Calculated properties

Calculations on As incorporated on the C sublattice (As$_\text{C}$) in Si$_3$C in #2 (1 in every 8 substituted) with GFN1-xTB (tight binding) yield a DOS within ~0.4 eV of E$_F$ of 0.181 states/eV per atom. With PBEsol, we obtain for Re$_3$MoO$_{12}$ in #65 a DOS within ~0.4 eV of E$_F$ of 0.190 states/eV per atom. With PBE, we obtain for a neutral Ni-on-As antisite defect (Ni$_\text{As}$) in nickeline (NiAs) (simulation box of 32 atoms) a DOS within ~0.4 eV of E$_F$ of 0.670 states/eV per atom. Calculations on GeSi$_2$C$_2$Sn in #156 with PBE yield a DOS within ~0.4 eV of E$_F$ of 0.117 states/eV per atom. Calculations on a neutral S-on-Se antisite in TaWS3Se in P3m1 (24-atom cell) with PBE+D3(BJ) yield a DOS within ~0.4 eV of E$_F$ of 0.348 states/eV per atom. Calculations on Fe2Co3Ni3 in P-4m2 with r2SCAN yield a DOS within ~0.4 eV of E$_F$ of 0.667 states/eV per atom, a spin polarization ratio near the Fermi energy of -58.19 % and a largest atomic spin magnetic moment of 3.011 Bohr magnetons. With LDA, we obtain for ZrHfCl6 in P-31m a DOS within ~0.4 eV of E$_F$ of 0.320 states/eV per atom. With PBEsol, we obtain for YVSi2S2 in P4mm a DOS within ~0.4 eV of E$_F$ of 0.446 states/eV per atom, a spin polarization ratio near the Fermi energy of 15.49 % and a largest atomic spin magnetic moment of 0.299 Bohr magnetons. Calculations on a neutral Cu vacancy (V$_\text{Cu}$) (site 6 of 6) in Cu$_6$SeS$_5$ in #156 (simulation box of 36 atoms) with vdW-DF-cx yield a DOS within ~0.4 eV of E$_F$ of 0.396 states/eV per atom. Calculations on vanadium incorporated on the Ta sublattice (site 2 of 2) in Ta$_3$WN$_4$ in #187 (1 in every 12 substituted) with LAK yield a DOS within ~0.4 eV of E$_F$ of 0.256 states/eV per atom. With vdW-DF-cx, we obtain for S substituting for N (site 2 of 2) in Ta5NbN3 in Cm (1 in 9) a DOS within ~0.4 eV of E$_F$ of 0.457 states/eV per atom. With r2SCAN, we obtain for Pb incorporated on the Pt sublattice (Pb$_\text{Pt}$) in PtNiGeSi in #31 (1 in every 8 substituted) a DOS within ~0.4 eV of E$_F$ of 0.333 states/eV per atom. With LDA, we obtain for NbC in I4/mmm (under +0.75% of biaxial strain in the (001) plane) a DOS within ~0.4 eV of E$_F$ of 0.379 states/eV per atom. Calculations on a neutral Al vacancy (V$_\text{Al}$) (next to 4 Ag and 8 Al) in AgAl$_3$ in #12 (simulation box of 36 atoms) with PBE yield a DOS within ~0.4 eV of E$_F$ of 0.380 states/eV per atom. With WC, we obtain for TaNbW$_2$Si$_8$ in #2 a DOS within ~0.4 eV of E$_F$ of 0.251 states/eV per atom. With r2SCAN, we obtain for a neutral C vacancy (V$_\text{C}$) (site 1 of 3) in Ti$_3$MoSi$_2$C$_6$ in #5 (simulation box of 36 atoms) a DOS within ~0.4 eV of E$_F$ of 0.449 states/eV per atom.